Relaxed structures from a DFT study of an O vacancy near the interface of HfO2/SiO2 on Si(110)

They can include metastable forms and reference structures, such as a clean host or a free molecule. Learned potentials proposed many of the starting structures, and made any amorphous part.

A periodic cell (H8Hf68O259Si244), relaxed in HSE06:
579
Lattice="10.8885 11.549 0 -10.8885 11.549 0 -0.6497 0.8591 35.8661" pbc="T T T"
Si 2.421 5.865 0.162
Si 2.56 9.868 0.249
Si 2.419 17.409 0.181
Si -2.858 6.01 0.28
Si 1.191 7.916 0.319
Si -4.163 7.987 0.268
Si 6.74 7.986 0.258
Si -8.328 9.868 0.254
Si -2.967 10.046 0.347
Si 7.928 10.047 0.339
Si -2.85 17.554 0.294
Si 1.195 19.463 0.327
Si -4.105 15.517 0.357
Si 6.78 15.519 0.359
Si 1.133 3.947 0.511
Si -4.366 11.937 0.532
Si 6.521 11.936 0.527
Si -2.761 13.607 0.527
Si 8.124 13.607 0.522
Si -8.277 13.692 0.475
Si 2.606 13.691 0.482
Si -9.634 11.784 0.563
Si 1.251 11.781 0.564
Si 1.131 15.498 0.553
Si 3.954 5.979 2.062
Si 3.949 17.521 2.087
Si -5.565 7.92 2.19
Si 5.333 7.921 2.173
Si -6.982 9.81 2.228
Si 3.912 9.809 2.216
Si -1.534 5.993 2.26
Si -0.149 7.928 2.279
Si -1.539 9.863 2.272
Si -5.514 15.63 2.272
Si 5.374 15.626 2.281
Si -1.527 17.539 2.281
Si -0.143 19.475 2.29
Si -1.531 21.414 2.265
Si -1.428 2.11 2.418
Si -0.177 4.069 2.403
Si -5.685 11.763 2.407
Si 5.203 11.764 2.401
Si -6.928 13.737 2.377
Si -1.426 13.657 2.425
Si 3.955 13.736 2.384
Si -0.099 0.184 2.452
Si -0.102 11.729 2.453
Si -0.172 15.616 2.455
Si 2.618 6.008 4.082
Si 6.651 7.911 4.145
Si 2.615 17.548 4.117
Si 1.237 4.108 4.241
Si -2.863 6.012 4.19
Si -4.253 7.909 4.165
Si 1.212 7.909 4.196
Si -8.3 9.81 4.201
Si -2.872 9.821 4.211
Si 2.594 9.809 4.187
Si 8.027 9.824 4.203
Si -4.222 11.745 4.244
Si 6.668 11.747 4.235
Si -4.2 15.635 4.22
Si 6.685 15.633 4.229
Si -2.853 17.559 4.212
Si 1.215 19.452 4.212
Si 1.272 11.745 4.301
Si -9.612 11.752 4.3
Si -8.32 13.724 4.259
Si -2.88 13.681 4.259
Si 2.564 13.718 4.269
Si 8.01 13.68 4.258
Si 1.233 15.65 4.31
Si 3.953 6.002 6.049
Si -0.14 4.089 6.129
Si -1.504 6.009 6.101
Si -5.597 7.912 6.098
Si -0.128 7.916 6.133
Si 5.316 7.914 6.073
Si -6.935 9.831 6.129
Si -1.512 9.832 6.145
Si 3.967 9.832 6.109
Si -5.582 11.76 6.147
Si 5.31 11.767 6.139
Si -6.92 13.696 6.143
Si -5.575 15.627 6.12
Si 5.308 15.625 6.135
Si -1.496 17.55 6.138
Si 3.938 17.541 6.096
Si -1.485 21.38 6.128
Si -0.124 0.209 6.16
Si -1.485 2.145 6.169
Si -0.141 11.757 6.157
Si -1.494 13.691 6.175
Si 3.959 13.7 6.152
Si -0.136 15.629 6.222
Si -0.115 19.456 6.154
Si 1.265 4.066 7.996
Si -2.902 6.02 7.98
Si 2.618 5.992 8.004
Si -4.269 7.92 8.027
Si 1.26 7.926 8.032
Si 6.67 7.926 7.987
Si 2.616 9.845 8.043
Si 8.023 9.843 8.038
Si -9.62 11.748 8.036
Si 1.257 11.763 8.023
Si 6.676 11.784 8.046
Si -4.22 15.612 8.044
Si -2.869 17.549 8.035
Si -8.257 9.823 8.088
Si -2.902 9.837 8.066
Si -4.252 11.781 8.082
Si -8.28 13.689 8.054
Si -2.862 13.692 8.098
Si 2.606 13.7 8.075
Si 8.039 13.709 8.102
Si 1.239 15.615 8.143
Si 6.662 15.622 8.059
Si 2.613 17.528 8.074
Si 1.262 19.464 8.069
Si -0.134 4.121 9.846
Si -1.466 6.023 9.801
Si 4.015 5.986 9.923
Si -0.109 7.936 9.935
Si 5.316 7.937 9.893
Si -0.164 11.743 9.858
Si -1.448 17.56 9.901
Si -0.165 23.3 9.864
Si -1.446 2.154 10.014
Si -5.554 7.867 10.007
Si -1.511 9.83 9.965
Si 3.967 9.866 9.988
Si -5.624 11.788 10.006
Si 5.316 11.788 9.956
Si -7.029 13.736 10.05
Si -1.461 13.682 10.008
Si 3.932 13.711 10.021
Si -5.554 15.586 9.979
Si 5.355 15.601 10.023
Si 3.951 17.498 10.043
Si -0.112 19.484 9.971
Si -1.508 21.384 9.962
Si -6.923 9.82 10.066
Si -0.138 15.632 10.069
Si 1.148 11.765 11.742
Si 1.03 4.382 11.836
Si -2.589 5.892 11.82
Si 2.667 6.067 11.833
Si -4.048 7.794 11.839
Si 6.721 7.883 11.754
Si 1.338 7.965 11.803
Si -9.766 11.796 11.764
Si 6.696 11.776 11.845
Si 2.398 13.746 11.846
Si -4.013 15.566 11.782
Si 6.917 15.564 11.827
Si -2.787 17.547 11.781
Si -2.822 9.801 11.937
Si 8.045 9.828 11.912
Si 2.589 9.92 11.919
Si -4.203 11.762 11.873
Si -8.629 13.862 11.867
Si 1.253 19.457 11.894
Si -8.349 9.89 11.982
Si -2.76 13.597 11.972
Si 8.156 13.599 12.009
Si 2.559 17.522 11.987
Si 1.058 15.641 12.12
Si -0.677 5.452 13.221
Si -5.514 15.647 13.488
Si 5.406 15.656 13.533
Si 5.386 7.993 13.647
Si -5.755 12.013 13.599
Si 5.174 11.974 13.605
Si -7.094 13.925 13.559
Si 3.869 13.893 13.593
Si 4.085 6.005 13.734
Si 0.059 7.66 13.721
Si -5.463 7.987 13.678
Si -6.756 9.923 13.748
Si 4.113 9.916 13.739
Si -0.112 11.617 13.688
Si -0.131 23.254 13.711
Si -1.367 9.539 13.823
Si -1.598 17.519 13.784
Si 4.088 17.553 13.791
Si -0.097 19.337 13.788
Si -1.427 21.242 13.83
Si -1.636 13.396 14.092
Si -0.428 15.512 14.126
Si 9.165 13.36 14.214
O -9.652 11.812 14.676
O 1.245 11.816 14.659
Si -1.222 3.992 14.941
H 5.889 12.224 14.855
H -5.093 12.336 14.871
H -2.588 17.719 14.879
O -4.534 8.277 14.997
O 6.342 8.263 14.953
O -7.614 14.348 15.096
O 3.311 14.335 15.113
O 3.497 5.476 15.218
O 0.862 7.736 15.179
O -5.261 15.511 15.155
O 5.641 15.517 15.205
O 0.79 19.369 15.202
H -2.631 4.342 15.29
O -2.116 9.204 15.259
O 3.517 17.027 15.279
O -2.204 20.937 15.257
O -7.011 9.698 15.372
O 3.812 9.655 15.352
O 8.135 12.79 15.381
O -2.612 13.02 15.395
O 0.23 15.769 15.645
Si -6.783 15.594 15.8
Si 4.114 15.587 15.841
Si -3.595 9.195 15.928
Si 7.231 9.169 15.939
O -3.982 10.775 16.012
O 6.704 10.684 16.209
Si 1.254 11.487 16.228
O 0.427 10.104 16.343
Si -9.655 11.531 16.253
O 0.392 21.71 16.43
Si 0.9 8.571 16.552
Si -3.248 12.108 16.601
Si 0.888 20.177 16.586
Si 7.525 12.013 16.671
Si 3.422 9.85 16.888
Si -7.46 9.898 16.889
O -8.209 11.336 16.93
O 2.689 11.296 16.93
O 0.509 12.647 17.005
O -10.394 12.728 16.984
Si -0.47 4.376 17.143
O 2.385 8.63 17.193
Si -0.165 16.023 17.179
O 2.394 20.224 17.173
O 7.206 8.394 17.338
O -1.527 16.893 17.35
O -1.692 5.4 17.44
O -3.728 8.545 17.385
O -6.832 15.466 17.384
O 4.038 15.469 17.429
O -4.34 12.915 17.513
O -0.12 8.007 17.643
O -2.095 11.607 17.625
O 6.505 12.927 17.56
O 8.727 11.555 17.654
O -0.067 19.566 17.707
O 0.824 5.095 17.842
O -0.484 14.674 18
O 1.008 16.787 17.992
O -0.687 3.057 18.073
O -6.394 9.904 18.107
O 4.501 9.852 18.095
Si 0.4 1.918 18.397
Si 0.477 13.45 18.379
O -3.973 5.954 18.708
Si -2.271 17.273 18.709
O -3.862 17.406 18.662
Si -2.391 5.814 18.786
O -9.035 13.893 18.985
O 1.926 13.85 18.991
Si -4.38 13.329 19.091
Si 6.492 13.347 19.133
O -1.997 7.378 19.182
Hf -4.117 8.005 19.211
Si -0.462 7.968 19.201
O -1.927 18.846 19.169
Hf -4.052 19.463 19.18
O -3.631 14.719 19.312
Hf -7.261 15.247 19.293
Hf 3.627 15.254 19.342
Si -0.434 19.527 19.257
Si 1.09 5.397 19.445
O 7.244 14.735 19.363
Hf -1.758 11.115 19.487
Hf 9.1 11.102 19.51
O -0.12 0.953 19.626
O 2.674 5.434 19.62
O -0.106 12.546 19.627
Si 1.208 17.061 19.596
O -6.201 7.894 19.676
O 4.759 7.883 19.69
Si -6.701 9.482 19.665
Si 4.204 9.456 19.66
O -5.888 13.564 19.735
O 4.981 13.594 19.768
O 2.791 17.094 19.817
O 0.479 6.857 19.882
O -3.157 9.643 19.906
O 7.682 9.605 19.886
O -0.504 9.399 19.96
O -3.603 12.171 19.968
O 7.249 12.165 19.993
O 0.555 18.5 20.002
O -0.541 20.963 19.992
O -2.003 5.041 20.145
O 2.716 9.783 20.133
O -1.923 16.5 20.088
O -8.173 9.833 20.159
O 0.433 4.288 20.424
O 0.54 15.882 20.468
O -5.93 16.375 20.476
O 4.957 16.323 20.552
O -5.615 10.086 20.696
O 5.208 10.116 20.737
Hf -3.943 16.098 20.701
Hf -3.965 4.55 20.774
O -4.189 18.27 21.024
O -4.25 6.747 21.051
Hf -9.313 13.015 21.058
Hf 1.587 13.004 21.064
O -7.911 14.481 21.092
O 2.966 14.488 21.127
Hf 4.446 18.2 21.438
Hf 4.53 6.673 21.478
O -1.845 11.273 21.527
O 9.002 11.28 21.546
Hf -3.964 10.774 21.603
Hf 6.885 10.755 21.61
O -7.756 12.029 21.8
O 3.15 12.025 21.796
Hf -0.841 4.695 21.925
Hf -0.822 16.169 21.921
O 3.101 7.971 22.038
O -10.206 11.198 21.999
O 0.71 11.189 21.987
Hf -6.331 13.636 21.952
Hf 4.556 13.646 21.984
O -4.54 14.614 22.046
O 3.046 19.523 22.041
O -1.373 7.415 22.125
Hf 2.473 9.997 22.141
O 6.355 14.597 22.088
O -1.353 19.011 22.115
Hf -0.911 9.406 22.227
Hf -8.448 10.001 22.169
Hf -0.922 20.996 22.261
O -2.836 16.561 22.506
O -2.875 5.027 22.565
O -3.11 9.209 22.606
O -5.264 11.993 22.609
O 5.629 12.001 22.634
O -3.117 20.757 22.614
O -1.465 2.911 22.718
O -1.477 14.399 22.698
O 0.991 2.155 22.815
O 3.401 5.576 22.784
Hf -3.199 7.126 22.834
O 0.981 13.701 22.814
O 3.351 17.131 22.806
Hf -3.146 18.659 22.82
O 0.537 5.538 22.947
O 0.936 8.762 22.921
O 0.474 17.085 22.984
O 0.915 20.335 22.978
O -5.328 7.389 23.138
O 5.615 7.398 23.126
Hf -0.772 12.405 23.231
Hf 10.11 12.446 23.246
Hf 1.775 6.966 23.443
Hf 1.735 18.515 23.46
O -7.155 14.436 23.701
Hf -3.347 14.435 23.737
O 3.726 14.444 23.721
O -7.142 10.02 23.773
O 3.76 10.015 23.773
Hf 7.552 14.471 23.77
O -1.102 10.472 23.887
O -2.696 12.49 23.851
O 8.208 12.546 23.891
O -1.118 22.065 23.916
O -4.928 16.222 24.448
O 5.944 16.227 24.483
Hf -6.891 16.374 24.524
Hf 3.98 16.393 24.541
Hf -6.057 8.488 24.641
Hf 4.858 8.495 24.639
O -4.642 10.111 24.629
O 6.254 10.127 24.643
Hf -5.946 11.671 24.567
Hf 4.938 11.68 24.584
Hf -8.996 13.845 24.727
Hf 1.88 13.847 24.732
O -2.59 6.716 24.772
O 3.323 7.097 24.832
O -4.86 13.408 24.794
O 6.03 13.415 24.824
O -2.564 18.227 24.754
O 3.289 18.652 24.847
O -10.711 12.716 25.011
O 0.173 12.694 25.003
O 2.076 4.274 25.261
O 0.673 6.79 25.348
O -7.778 12.325 25.253
O 3.1 12.333 25.254
O 2.063 15.825 25.275
Hf -2.638 10.517 25.395
Hf 8.246 10.541 25.42
O 0.66 18.341 25.365
O -2.961 15.045 25.633
O -2.968 3.523 25.674
Hf -3.772 5.448 26.038
O -5.058 7.085 26.019
O -1.228 9.183 25.987
Hf -3.759 16.974 26.014
O -5.032 18.626 26.005
O -1.265 20.72 25.981
Hf -1.106 7.313 26.117
Hf -1.119 18.855 26.127
O -2.014 12.007 26.451
O 8.892 12.02 26.475
O -6.417 9.227 26.613
O 4.482 9.213 26.599
O -5.658 11.798 26.629
O 5.199 11.795 26.642
O 3.889 5.4 26.65
Hf -4.46 13.873 26.74
O 3.87 16.961 26.667
Hf 1.747 5.674 26.797
Hf 6.417 13.899 26.76
Hf 1.733 17.227 26.811
O -9.297 13.601 26.884
O 1.574 13.601 26.882
Hf -0.122 12.068 27.041
O -3.55 9.854 27.071
O 7.333 9.889 27.102
Hf -10.996 12.08 27.052
O -6.491 14.104 27.203
O 4.387 14.113 27.221
O -2.319 6.132 27.337
O -2.331 17.67 27.337
O -9.169 10.833 27.376
O 1.718 10.834 27.366
Hf -7.653 12.347 27.407
Hf 3.222 12.354 27.412
O -4.664 15.8 27.411
O 6.209 15.823 27.44
Hf -6.457 7.337 27.481
Hf 4.45 7.321 27.465
O 0.139 4.68 27.571
O 2.434 7.534 27.603
O 0.12 16.228 27.576
O 2.418 19.09 27.617
Hf -5.192 10.206 27.918
Hf 5.676 10.209 27.925
O -0.136 7.42 27.978
O -0.151 18.971 27.988
Hf 1.112 9.038 28.265
Hf 1.101 20.591 28.281
Hf -6.497 15.725 28.426
Hf 4.37 15.738 28.439
O -0.431 1.768 28.484
O 2.454 4.557 28.469
O -0.504 10.456 28.477
O 6.82 13.135 28.506
O -4.066 13.153 28.507
O -0.45 13.308 28.471
O 2.43 16.106 28.479
O -0.508 22.011 28.483
Hf 1.033 3.052 28.699
Hf 1.011 14.596 28.697
O -5.553 8.503 28.945
O 5.324 8.496 28.937
Hf -1.123 5.679 28.984
O -6.615 11.436 29.011
O 4.255 11.437 29.02
Hf -1.137 17.226 28.99
O -5.985 17.601 29.032
O 4.871 17.615 29.051
O -8.26 13.387 29.262
O 2.611 13.391 29.265
O -2.635 4.625 29.733
O -2.84 11.288 29.683
O 8.052 11.286 29.713
O -2.647 16.173 29.744
Si -1.37 10.648 29.843
Si -1.364 22.201 29.857
Si -3.58 12.698 29.965
Si 7.304 12.695 29.971
O 0.19 4.348 30.132
O 1.75 8.968 30.066
O 0.175 15.889 30.137
O 1.743 20.514 30.081
O -6.209 14.842 30.325
O 4.667 14.85 30.332
O -1.647 9.179 30.352
O -1.62 20.732 30.375
O -1.165 6.747 30.649
Hf -5.534 7.23 30.648
Hf 5.361 7.224 30.636
Hf -6.79 12.688 30.586
Hf 4.089 12.696 30.588
O -2.562 13.741 30.629
O 8.32 13.745 30.627
O -1.171 18.292 30.657
O -0.46 11.495 30.867
O -4.866 12.452 30.9
O 6.012 12.457 30.901
O -0.444 23.051 30.871
O -3.669 7.577 31.037
O -3.668 19.143 31.029
Si -2.72 3.744 31.072
Si -2.721 15.287 31.081
Si -2.106 7.914 31.213
Si -2.104 19.465 31.221
O -6.899 8.405 31.391
O 3.993 8.393 31.38
Si 2.401 8.491 31.485
Si 2.397 20.041 31.5
O 0.439 2.326 31.641
O 0.43 13.867 31.644
Si 0.052 3.905 31.702
Si 0.048 15.448 31.708
Si -5.695 15.595 31.721
Si 5.191 15.602 31.725
O -6.044 17.143 31.707
O 4.839 17.149 31.72
O 1.793 7.047 31.892
O -4.101 15.443 31.893
O 6.787 15.455 31.882
O 1.8 18.594 31.911
O -1.499 4.079 32.107
O -7.59 11.774 32.123
O 3.29 11.783 32.124
Si -0.217 12.449 32.129
Si -11.093 12.458 32.131
O -1.502 15.624 32.117
O 1.102 4.671 32.657
O 1.999 9.515 32.654
O 1.102 16.213 32.659
O 1.991 21.066 32.667
O -1.897 8.339 32.759
O -6.456 14.661 32.828
O 4.433 14.665 32.832
O -1.905 19.874 32.773
O -1.597 12.663 32.936
O 9.302 12.673 32.934
Si -8.6 11.03 33.14
Si 2.283 11.027 33.134
O -10.013 11.799 33.115
O 0.863 11.784 33.108
Si 1.294 6.208 33.167
Si 1.297 17.747 33.18
O -0.17 6.638 33.665
O -0.167 18.177 33.674
Si -1.299 7.689 34.086
Si -1.295 19.229 34.097
O 2.286 6.429 34.451
Si -1.906 12.708 34.512
Si 8.985 12.715 34.509
Si -6.51 14.618 34.455
Si 4.372 14.619 34.459
O 2.283 17.961 34.47
O -8.13 10.939 34.7
O 2.753 10.937 34.694
O -2.457 6.896 34.883
H -5.717 8.824 34.946
H 5.196 8.813 34.928
O -2.689 11.341 34.911
O 8.201 11.347 34.902
O -2.72 14.048 34.934
O 8.168 14.054 34.929
O -8.049 14.626 34.939
O 2.833 14.627 34.944
O -2.444 18.432 34.902
O -0.619 8.838 35
O -5.826 13.253 35.012
O 5.056 13.252 35.009
O -5.746 15.966 34.956
O 5.134 15.966 34.963
O -0.614 20.381 35.008
O -0.488 1.267 35.238
H -0.434 4.621 35.221
O -0.486 12.813 35.234
H -0.464 16.181 35.282
